Calculated properties

With r²SCAN+rVV10, we obtain for monoclinic PdAuTe4 [P2/m, #10] a plasma frequency of 4.76 eV, a rms Fermi velocity of 6.76 ×10⁵ m/s, a resistivity times mean free path of 15.9 ×10⁻¹⁶ Ω m², a lowest plasma frequency of 4.40 eV, a highest plasma frequency of 5.11 eV and a resistivity times mean free path along best axis of 14.3 ×10⁻¹⁶ Ω m².
With r2SCAN, we obtain for cubic LaScGa2 [Fm-3m, #225] a plasma frequency of 4.20 eV, a rms Fermi velocity of 5.82 ×10⁵ m/s and a resistivity times mean free path of 18.0 ×10⁻¹⁶ Ω m².
With r2SCAN, we obtain for monoclinic Pd3Pt2In4 [C2/m, #12] a plasma frequency of 6.31 eV, a rms Fermi velocity of 9.97 ×10⁵ m/s, a resistivity times mean free path of 12.7 ×10⁻¹⁶ Ω m², a lowest plasma frequency of 5.32 eV, a highest plasma frequency of 7.72 eV and a resistivity times mean free path along best axis of 8.70 ×10⁻¹⁶ Ω m².
Calculations on Ni5GaSe8 [F-43m] with r2SCAN yield a plasma frequency of 2.48 eV, a rms Fermi velocity of 3.50 ×10⁵ m/s, a resistivity times mean free path of 30.5 ×10⁻¹⁶ Ω m² and a spin polarisation of current of 100 %.
With r²SCAN+rVV10, we obtain for tetragonal BaPd2Bi2 [P4/nmm, #129] a plasma frequency of 4.02 eV, a rms Fermi velocity of 5.27 ×10⁵ m/s, a resistivity times mean free path of 18.1 ×10⁻¹⁶ Ω m², a lowest plasma frequency of 1.77 eV, a highest plasma frequency of 4.76 eV and a resistivity times mean free path along best axis of 13.2 ×10⁻¹⁶ Ω m².
With r2SCAN, we obtain for monoclinic Y6AgAl3 [P21/m, #11] a plasma frequency of 1.59 eV, a rms Fermi velocity of 1.74 ×10⁵ m/s, a resistivity times mean free path of 36.9 ×10⁻¹⁶ Ω m², a lowest plasma frequency of 1.30 eV, a highest plasma frequency of 1.74 eV and a resistivity times mean free path along best axis of 31.4 ×10⁻¹⁶ Ω m².
With r2SCAN, we obtain for tetragonal SrCoRhAs2 [I-4m2, #119] a plasma frequency of 3.32 eV, a rms Fermi velocity of 4.29 ×10⁵ m/s, a resistivity times mean free path of 21.1 ×10⁻¹⁶ Ω m², a lowest plasma frequency of 2.54 eV, a highest plasma frequency of 3.65 eV and a resistivity times mean free path along best axis of 17.9 ×10⁻¹⁶ Ω m².
Calculations on hexagonal Mg14MnCu [P-6m2, #187] with r2SCAN yield a plasma frequency of 5.15 eV, a rms Fermi velocity of 7.48 ×10⁵ m/s, a resistivity times mean free path of 15.0 ×10⁻¹⁶ Ω m², a lowest plasma frequency of 4.95 eV, a highest plasma frequency of 5.24 eV and a resistivity times mean free path along best axis of 14.5 ×10⁻¹⁶ Ω m².